TiSi$_3$C$_4$ (#8) by r2SCAN -> mean Ti-site bond distance (CN = 2) 2.252 Å